compound	symmetry	system	functional	remark	result
deprotonation of [Y(C₆H₅O₂)(H₂O)₆]²⁺ in water to give [Y(C₆H₄O₂)(H₂O)₆]⁺ and H⁺	-	ligand, in any protonation state: catecholate	PBE0-D3(BJ)/SMD//B3LYP-D4 with 12 explicit outer waters	the same calculation in ωB97M-V/SMD missed its lab check; the method's mean absolute error on like measurements is 2.2 log units	pK_a at 25 °C 3.7
In-O bond breaking by F⁻(aq) in In₂O₃ modeled as an InCl₂(H₂O)-OIn(OH)₂(H₂O) cluster	-	microsolvated by 3 extra waters, 1 mol/L etchant, metal binds the entering ligand first	PBE0-D3(BJ)/SMD//B3LYP-D4	this method missed its lab check; the change with temperature is unreliable; the metal has fewer neighbors than in many solids, so may react far more easily than its film; the metal may hold too few waters; ωB97M-V's barriers on metals are below measured ones; forms with a further bridge, which can be much lower, were left out	log10 k (Eyring, per bond, k in s⁻¹, 80 °C, 1 M etchant) 7.4
Si	Fd-3m	chromium on the silicon site at the undissociated 60° dislocation, Burgers vector 1/2⟨110⟩, line along ⟨110⟩, glide plane (111), core structure: glide set, with a 5/7 ring and its core atoms paired along the line, one defect per 15.4 Å of line	HSE06 on r2SCAN geometries	not checked against measurements	equilibrium charge state q at the dislocation core for EF = E_VBM + Eg/2 0.00 e; ground-state charge of the defect in bulk material away from the dislocation, EF at the middle of the band gap 0.00 e; ε(0/-1) − E_VBM in the bulk 0.88 eV
amorphous indium gallium zinc oxide with an atomic ratio of In:Ga:Zn = 1:3:6	-	Zn atom (bonded to 4 O; 3.49 Å from the defect) at an O vacancy (charge +2; the missing O was bonded to 2 Ga and 1 Zn; nearest metals Ga at 2.0 Å, Zn at 2.5 Å, Zn at 3.1 Å, Ga at 3.2 Å and Zn at 3.4 Å)	r²SCAN	such values missed their lab check; a learned potential made the glass; includes a lasting rearrangement of the glass	⁶⁷Zn NQCC (C_Q) 14.9 MHz; ηQ 0.58
Cd1 S1	P6₃mc	wurtzite-type, sheared along [2-1-10] on (0001) with the remaining stresses relaxed to zero	r²SCAN	on a coarse k-mesh that may miss the band edges	band-gap energy at the highest point of the r2SCAN stress–strain curve 1.22 eV
bare (110) surface of RuO₂	-	ordered monolayer of the amine C18H39N (R-NH2 → RNH2*, R = octadecyl), coverage 3.4 molecules nm⁻², 2 per surface cell	r2SCAN+rVV10 on rev-vdW-DF2 geometries	not checked against measurements; r2SCAN+rVV10's magnetism here may be an artefact; without spin, though the layer may be magnetic	monolayer formation energy per molecule from the uncoated substrate and the vapor (negative values favorable) -3.51 eV
cubic Y₂O₃	-	Si–Al defect pair (Si_Y–Al_Y), charge +1, C1 symmetry, atom: the defect's Si, with 4 O as neighbours	r²SCAN	-	maximum eigenvalue of the atom's 3×3 on-site Hessian block (all other atoms frozen) 40.3 eV/Å²; on-site IFC (intermediate axis, other atoms fixed) 33.6 eV/Å²; minimum principal value of the onsite force-constant tensor Φii (all other atoms clamped) 32.3 eV/Å²
amorphous indium gallium zinc oxide with an atomic ratio of In:Ga:Zn = 2:1:3	-	O atom (bonded to 2 In and 2 Zn; 2.57 Å from the defect) at an O vacancy holding one H (charge +1; as H on metal; the missing O was bonded to 3 In and 1 Zn; nearest metals In at 2.0 Å, Zn at 2.3 Å, In at 2.4 Å, In at 2.5 Å and Zn at 2.8 Å)	r²SCAN	not checked against measurements; a learned potential made the glass; without the cell's charged background, about 0.2 eV higher per unit of positive charge; with the core hole its sign may differ	initial-state contribution to the O 1s binding energy shift from the average over O atoms in the defect-free film 0.29 eV; initial-state O 1s core-level binding energy shift relative to the same atom in the defect-free structure 0.28 eV
the aqueous oxidation of the Ge-Ge bond of Ge(OH)2F-GeH3 (a cluster model of germanium) by HO2⁻	-	3 further explicit waters, etchant at 1 mol/L, multistep oxidation	ωB97M-V/SMD//B3LYP-D4	this method missed its lab check; probably too high, as this functional overestimates saddles with a long O-O bond	electronic energy of the second transition state relative to the separated reactants (Ge-O forms, Ge-Ge breaks and O-O breaks) 1.4 kJ/mol
reaction Si(CH₃)(NH₂)₂-NHSiH₃ + HF + HCl (aq, Si-N cleavage, SiCN cluster model)	-	explicit solvation by 3 extra waters, 1 molar etchant in preassociated form, associative channel	PBE0-D3(BJ)/SMD//B3LYP-D4	this method missed its lab check; the change with temperature is unreliable; probably overstates the barrier, as another protonated group would leave first; ωB97M-V's Si-N barriers are far below those from measured etch rates	log10 of the Eyring rate constant per bond (s⁻¹) at 80 °C and 1 M preassociated etchant 5.4
silicon nitride wet-etch step in which aqueous H₃O⁺ breaks the Si-N bond of the model cluster Si(OH)₃-NHSiH₃ by acid hydrolysis	-	explicit solvation by 4 further H2O, 1 mol dm⁻³ etchant, by an associative mechanism	ωB97M-V/SMD//B3LYP-D4	this method missed its lab check; in ωB97M-V/SMD it lies below a neighboring minimum, so is no barrier from that side	free energy of the hydrogen-transfer transition state TS2 with respect to the isolated reactants at 25 °C 22.2 kJ/mol
the reaction NHN* → NH* + N* on Pt(111)	-	-	rev-vdW-DF2	-	length of the breaking N-N bond at the TS 1.85 Å; TS imaginary mode frequency with a frozen slab (absolute value) 546 cm⁻¹; q_Bader(ads) at the TS -0.73 e; ΔZPE‡ (forward) -0.07 eV